DFT results

SiC (space group P63mc, No. 186), Ta_Si at an a-type edge threading dislocation, 4H, Burgers vector b = 1/3⟨11-20⟩, dislocation line ∥ [0001], (1-100) glide plane, most stable core found, one defect every 10.1 Å along the dislocation
functional: DFT (r2SCAN)
nearest-neighbor distance of Ta in bulk, q = +1: 2.02 Å
Löwdin atomic charge on Ta in the bulk (q = +1): 1.27 e